orthorhombic LiMgF3 (Pnma)
functional: DFT (r2SCAN)
net moment: 0.00 μB per atom

orthorhombic Ca2Pt2Cd (Immm)
functional: r2SCAN+rVV10
net moment: 0.00 μB per atom